Computed values

| formula | system | theory | remark | result |
|---|---|---|---|---|
| surface-hydroxylated bixbyite-structured Y2O3(111) bearing 3.1 bridge-bonded OH per nm² | C atom (in C2H5O; bonded to 3 H and C) of reacted EtOH (split into C2H5O (on Y) and H (on O)), adsorbed at a surface density of 0.52 × 10¹⁴ per cm² | PBEsol ΔSCF on r2SCAN+rVV10 geometries | not checked against measurements; other products may be lower | carbon 1s core-level binding-energy shift relative to C bonded to 3 H and C in ethanol vapour -1.73 eV |
| interstitial O near the interface of amorphous HfO2 on amorphous InGaZnO4 | 5.5 Å into the amorphous HfO2 from interface 2, bonded to 2 Hf + 1 O at charge +2, bonded to 3 Hf at charge -2 | r2SCAN meta-GGA | one site in one model; the glass itself may hold the carrier; the defect moves or rebonds away from this site; the same calculation in HSE06 missed its lab check | (+2/0) charge transition level above the VBM of amorphous InGaZnO4 0.37 eV |